crystal; symmetry; theory; mean atomic volume [A^3/atom]
Sr₂₀Ge₁₁; Amm2, No. 38; r²SCAN; 33.8